Simulation summary

## Mo₂TeS₃ (space group P3m1)
r²SCAN+rVV10 shifted to the HSE06 gap results
refractive index at long wavelengths: 3.71
electronic permittivity: 13.8
refractive index at 589 nm: 5.19
birefringence at long wavelengths: 0.873
birefringence at 589 nm: 2.234
onset of direct absorption at 1 per μm: 1.71 eV

## Sr2ZnCoO2Se2 (space group P3m1)
r²SCAN shifted to the HSE06 gap results
refractive index at long wavelengths: 2.09
electronic permittivity: 4.39
refractive index at 589 nm: 2.17
birefringence at long wavelengths: 0.154
birefringence at 589 nm: 0.194
Abbe number: 19